At the SevenNet-0 (machine-learned potential) level, 3C-elemental silver shows a Voigt–Reuss–Hill shear modulus of 15.75 GPa, an E_VRH of 44.68 GPa, an elastic stiffness constant C11 of 104.2 GPa, an elastic stiffness constant C12 of 84.42 GPa, an elastic stiffness constant C44 of 21.50 GPa and a Poisson's ratio from the Hill-averaged bulk and shear moduli of 0.418. When Ag (Fm-3m) is measured, the shear modulus is 30.3 GPa (293 K, isotropic aggregate), the Young's modulus is 79 GPa (polycrystal, 291 K, worked, static or longitudinal vibrations), the C11 is 122 GPa (cubic, 298 K), the C12 is 93 GPa (cubic, single crystal, 298 K, adiabatic), the C44 is 44.8 GPa (single crystal, 293 K, ultrasonic) and the Poisson's ratio is 0.354 (from Voigt-averaged single-crystal constants). According to MACE-MPA-0+D3(BJ) (machine-learned potential), Ag2TaNbO6 (space group R-3) has a Voigt–Reuss–Hill shear modulus of 68.93 GPa, an E_VRH of 183.4 GPa, an elastic stiffness constant C11 of 288.7 GPa, an elastic stiffness constant C12 of 120.9 GPa, an elastic stiffness constant C13 of 136.3 GPa and an elastic stiffness constant C33 of 258.3 GPa. At the PET-MAD-S 1.6 (machine-learned potential) level, KSc2AgS4 (space group P2/m) shows a Voigt–Reuss–Hill shear modulus of 21.01 GPa and an E_VRH of 56.10 GPa. At the PET-OMAD-S (machine-learned potential) level, W5GeSi9 (space group Imm2) shows a Voigt–Reuss–Hill shear modulus of 165.6 GPa, an E_VRH of 394.0 GPa, a Poisson's ratio from the Hill-averaged bulk and shear moduli of 0.190, a longitudinal sound velocity vl (polycrystalline) of 6.516 km/s, a polycrystalline transverse sound velocity of 4.032 km/s and an elastic Debye temperature θD of 555.6 K. At the DFT-PBEsol level, K2Ag2SeTe (space group P4mm) shows a Voigt–Reuss–Hill shear modulus of 13.65 GPa, an E_VRH of 35.40 GPa, an elastic stiffness constant C11 of 56.88 GPa, an elastic stiffness constant C12 of 9.08 GPa and an elastic stiffness constant C13 of 21.31 GPa. At the MACE-MPA-0 (machine-learned potential) level, ordered Ta0.75Nb0.25C (space group C2/c) shows a Voigt–Reuss–Hill shear modulus of 207.5 GPa, an E_VRH of 525.0 GPa, a highest Γ-point phonon frequency of the simulation cell of 681.7 cm⁻¹ and an E − E(C2/m order, 42% unlike pairs) of 0.349 meV atom⁻¹. According to PET-OMat-S+D3(BJ) (machine-learned potential), ZnGeN2 (space group R3m) has a Voigt–Reuss–Hill shear modulus of 79.37 GPa, an E_VRH of 202.2 GPa, an elastic stiffness constant C11 of 276.2 GPa, an elastic stiffness constant C12 of 99.13 GPa, an elastic stiffness constant C13 of 72.26 GPa and an elastic stiffness constant C33 of 302.1 GPa. According to PET-OMAD-S (machine-learned potential), InGaNSb (space group Pmm2) has a Voigt–Reuss–Hill shear modulus of 17.43 GPa, an E_VRH of 48.16 GPa, a Poisson's ratio from the Hill-averaged bulk and shear moduli of 0.382, a longitudinal sound velocity vl (polycrystalline) of 3.787 km/s, a polycrystalline transverse sound velocity of 1.657 km/s and an elastic Debye temperature θD of 202.1 K. According to MACE-MPA-0 (machine-learned potential), ScCu2GaO4 (space group P-3m1) has a Voigt–Reuss–Hill shear modulus of 45.51 GPa, an E_VRH of 122.3 GPa, an elastic stiffness constant C11 of 184.9 GPa, an elastic stiffness constant C12 of 76.51 GPa, an elastic stiffness constant C13 of 89.40 GPa and an elastic stiffness constant C33 of 347.1 GPa. At the DFT-PBEsol level, BaPbSn2O6 (space group Pmm2) shows a Voigt–Reuss–Hill shear modulus of 82.57 GPa, an E_VRH of 207.0 GPa, a Poisson's ratio from the Hill-averaged bulk and shear moduli of 0.253, a longitudinal sound velocity vl (polycrystalline) of 5.569 km/s and a polycrystalline transverse sound velocity of 3.200 km/s. At the DFT-PBEsol level, ordered Mg0.5Zn0.5O (space group Pmn2_1) shows a Voigt–Reuss–Hill shear modulus of 35.43 GPa and an E_VRH of 96.78 GPa. At the PET-OMat-S (machine-learned potential) level, PbPd3S4 (space group Pmmm) shows a Voigt–Reuss–Hill shear modulus of 11.84 GPa and an E_VRH of 33.50 GPa. At the PET-OMat-S (machine-learned potential) level, VBiAl2O6 (space group R3) shows a Voigt–Reuss–Hill shear modulus of 78.61 GPa, an E_VRH of 203.4 GPa, an elastic stiffness constant C11 of 318.2 GPa, an elastic stiffness constant C12 of 143.1 GPa, an elastic stiffness constant C13 of 79.24 GPa and an elastic stiffness constant C33 of 259.7 GPa. According to SevenNet-0 (machine-learned potential), HgBe7Te8 (space group Pm) has a Voigt–Reuss–Hill shear modulus of 16.03 GPa, an E_VRH of 43.63 GPa, a Poisson's ratio from the Hill-averaged bulk and shear moduli of 0.361, a longitudinal sound velocity vl (polycrystalline) of 3.655 km/s, a polycrystalline transverse sound velocity of 1.704 km/s and an elastic Debye temperature θD of 197.6 K. According to PET-OMat-S+D3(BJ) (machine-learned potential), As2SeTe2 (space group R-3m) has a Voigt–Reuss–Hill shear modulus of 23.61 GPa, an E_VRH of 60.25 GPa, a structural energy difference relative to the C2/m form of -74.78 meV atom⁻¹ and a Poisson's ratio from the Hill-averaged bulk and shear moduli of 0.276. At the PET-OMat-S (machine-learned potential) level, Ru3Ni (space group P-6m2) shows a Voigt–Reuss–Hill shear modulus of 137.3 GPa, an E_VRH of 350.8 GPa, an elastic stiffness constant C11 of 466.8 GPa, an elastic stiffness constant C12 of 162.9 GPa, an elastic stiffness constant C13 of 155.0 GPa and an elastic stiffness constant C33 of 484.8 GPa. According to PET-OMat-S (machine-learned potential), TaNbMoP3 (space group P3m1) has a Voigt–Reuss–Hill shear modulus of 124.3 GPa, an E_VRH of 307.6 GPa, an elastic stiffness constant C11 of 284.5 GPa, an elastic stiffness constant C12 of 111.2 GPa, an elastic stiffness constant C13 of 141.1 GPa and an elastic stiffness constant C33 of 450.8 GPa. At the PET-OMat-S (machine-learned potential) level, LaYRu6Si4 (space group Pmmm) shows a Voigt–Reuss–Hill shear modulus of 70.35 GPa and an E_VRH of 185.9 GPa. At the DFT-PBEsol level, ordered GeS0.5Se0.5 (space group R-3m) shows a Voigt–Reuss–Hill shear modulus of 49.36 GPa, an E_VRH of 119.1 GPa, an elastic stiffness constant C11 of 129.9 GPa, an elastic stiffness constant C12 of 26.74 GPa, an elastic stiffness constant C13 of 46.68 GPa and an elastic stiffness constant C33 of 108.2 GPa. At the MACE-MPA-0 (machine-learned potential) level, TaNb3C3 (space group R3m) shows a Voigt–Reuss–Hill shear modulus of 73.88 GPa, an E_VRH of 203.8 GPa, an elastic stiffness constant C11 of 483.9 GPa, an elastic stiffness constant C12 of 195.5 GPa, an elastic stiffness constant C13 of 189.9 GPa and an elastic stiffness constant C33 of 417.7 GPa. According to PBE+D3(BJ), HfSnS4 (space group P-3m1) (on the lattice of HfSnSe4) has a Voigt–Reuss–Hill shear modulus of 15.92 GPa, an E_VRH of 35.91 GPa, an elastic stiffness constant C11 of 98.92 GPa, an elastic stiffness constant C12 of 14.99 GPa and an elastic stiffness constant C13 of -1.20 GPa. According to DFT-PBE, wurtzite beryllium sulphide (space group P6_3mc) has a Voigt–Reuss–Hill shear modulus of 65.23 GPa, an E_VRH of 158.5 GPa, an elastic stiffness constant C11 of 186.1 GPa, an elastic stiffness constant C12 of 52.99 GPa and an elastic stiffness constant C13 of 35.47 GPa. According to MACE-MPA-0 (machine-learned potential), In2AlP3 (space group I-4m2) (on the lattice of In2AlAs3) has a Voigt–Reuss–Hill shear modulus of 31.10 GPa, an E_VRH of 76.16 GPa, an elastic stiffness constant C11 of 94.28 GPa, an elastic stiffness constant C12 of 12.39 GPa, an elastic stiffness constant C13 of 31.83 GPa and an elastic stiffness constant C33 of 73.95 GPa. At the DFT-PBE level, rock salt germanium monoselenide (space group Fm-3m) shows a Voigt–Reuss–Hill shear modulus of 44.31 GPa, an E_VRH of 106.1 GPa, an elastic stiffness constant C11 of 160.3 GPa, an elastic stiffness constant C12 of 7.46 GPa, an elastic stiffness constant C44 of 30.25 GPa and a Poisson's ratio from the Hill-averaged bulk and shear moduli of 0.197. According to MACE-MPA-0 (machine-learned potential), B2 TiRu (space group Pm-3m) has a Voigt–Reuss–Hill shear modulus of 101.9 GPa, an E_VRH of 266.7 GPa, an elastic stiffness constant C11 of 418.4 GPa, an elastic stiffness constant C12 of 138.4 GPa and an elastic stiffness constant C44 of 82.25 GPa. According to MACE-MPA-0 (machine-learned potential), FeIr3Ni2Si3 (space group P3m1) has a Voigt–Reuss–Hill shear modulus of 38.73 GPa, an E_VRH of 109.2 GPa, an elastic stiffness constant C11 of 281.3 GPa, an elastic stiffness constant C12 of 193.1 GPa, an elastic stiffness constant C13 of 157.2 GPa and an elastic stiffness constant C33 of 250.5 GPa. According to PET-OMat-S (machine-learned potential), TaRuRhCo (space group Pmmm) has a Voigt–Reuss–Hill shear modulus of 125.2 GPa, an E_VRH of 320.9 GPa, a Poisson's ratio from the Hill-averaged bulk and shear moduli of 0.281, a longitudinal sound velocity vl (polycrystalline) of 5.575 km/s, a polycrystalline transverse sound velocity of 3.075 km/s and an elastic Debye temperature θD of 424.2 K. At the rigid-ion Morse (force field) level, MgCo7O8 (space group P3m1) (remark: not the ground state) shows a Voigt–Reuss–Hill shear modulus of 33.20 GPa, an E_VRH of 91.01 GPa, an elastic stiffness constant C11 of 170.2 GPa, an elastic stiffness constant C12 of 108.2 GPa, an elastic stiffness constant C13 of 95.49 GPa and an elastic stiffness constant C33 of 131.9 GPa. According to MACE-MPA-0 (machine-learned potential), CuPt-ordered In0.5Ga0.5P (space group R3m) has a Voigt–Reuss–Hill shear modulus of 34.01 GPa, an E_VRH of 87.85 GPa, an elastic stiffness constant C11 of 117.7 GPa, an elastic stiffness constant C12 of 46.79 GPa, an elastic stiffness constant C13 of 42.12 GPa and an elastic stiffness constant C33 of 135.6 GPa. According to Stillinger-Weber (force field), ordered ZnS0.75Se0.25 (space group P3m1) has a Voigt–Reuss–Hill shear modulus of 28.46 GPa, an E_VRH of 76.71 GPa, an elastic stiffness constant C11 of 120.4 GPa, an elastic stiffness constant C12 of 64.01 GPa, an elastic stiffness constant C13 of 63.25 GPa and an elastic stiffness constant C33 of 134.0 GPa. At the PET-OMAD-S+D3(BJ) (machine-learned potential) level, W2Mo2S7Se (space group Pm) shows a Voigt–Reuss–Hill shear modulus of 51.03 GPa, an E_VRH of 125.9 GPa and a Poisson's ratio from the Hill-averaged bulk and shear moduli of 0.234. According to PET-OMat-S (machine-learned potential), In6PAs2Sb3 (space group P3m1) has a Voigt–Reuss–Hill shear modulus of 19.91 GPa, an E_VRH of 51.60 GPa, an elastic stiffness constant C11 of 71.00 GPa, an elastic stiffness constant C12 of 29.37 GPa, an elastic stiffness constant C13 of 24.47 GPa and an elastic stiffness constant C33 of 80.33 GPa.